First-principles data

optB88-vdW predicts that ZrTiSi4 in Amm2 has a density of states within about 0.2 eV of the Fermi level of 0.219 states/eV per atom.
PBE+D3(BJ) predicts that a two-dimensional structure of Y₂C₂IBr in Cm (2-layer-thick film) (remark: doubtful) has a work function of 4.51 eV.